DFT results

## 3C-SiC in F-43m, interstitial B, charge +3, no free-carrier scattering
HSE06 (partly with r2SCAN force constants) + T-matrix and Boltzmann transport results
remark: the same calculation in r2SCAN missed its lab check on dopants that give free carriers; the defect's scattering is probably a little low; may not be converged in the phonon mesh
phonon thermal conductivity at 300 K and a defect density of 1 × 10¹⁷ cm⁻³: 541 W m-1 K-1
κ_L at 300 K with 1 × 10¹⁸ defects/cm³: 536 W m-1 K-1
phonon thermal conductivity at 300 K and a defect density of 1 × 10¹⁹ cm⁻³: 496 W m-1 K-1
κ_L at 300 K with 1 × 10²⁰ defects/cm³: 363 W m-1 K-1
k_L (300 K, defect conc. 1e21 cm⁻³): 214 W m-1 K-1